At the r²SCAN ΔSCF on r²SCAN+rVV10 geometries level, a Xe atom (bonded to Pd of the surface) of reacted XeF2 (split into Xe (on Pd) and 2 × F (on Pd)) on pristine Pd(111) (coverage 0.95 per nm²) (remark: its lab check passed, but had no case like this; other products may be lower) shows an EB(Xe 3d5/2) (EF = 0, calibrated to one experimental line) of 669.62 eV.
According to PBEsol ΔSCF on r²SCAN+rVV10 geometries, a Xe atom (no bond to the surface) of reacted XeF2 (split into Xe (with no bond to the surface) and 2 × F (on Ti)) on NH-terminated TiN(111) (1 ML of NH on the sites of the next N layer) (coverage 1.08 per nm²) (remark: its lab check passed, but had no case like this; an idealized termination; other products may be lower; the hole is probably overscreened in this small cell) has an EB(Xe 3d5/2) (EF = 0, calibrated to one experimental line) of 671.65 eV.
According to PBEsol ΔSCF on r²SCAN+rVV10 geometries, a Xe atom (no bond to the surface) of reacted XeF2 (split into Xe (with no bond to the surface) and 2 × F (on Hf)) on HfO2 (amorphous, 6.7 surface F per nm²) (coverage 0.84 per nm²) (remark: its lab check passed, but had no case like this; one small patch, and a learned potential made the glass; the surface is metastable, as it has a lower form; other products may be lower) has an EB(Xe 3d5/2) (adsorbate-free surface E_vac = 0, calibrated to one experimental line) of 675.13 eV.